Calculated properties

Task: estimate the SevenNet-0 (machine-learned potential) result for stannite-type Cu<sub>2</sub>MnSnS<sub>4</sub>.
Answer: formation energy -0.4 eV per atom

Task: estimate the PBEsol result for LiSbTe<sub>2</sub> (P4/mmm, no. 123).
Answer: volume 27 Å³ per atom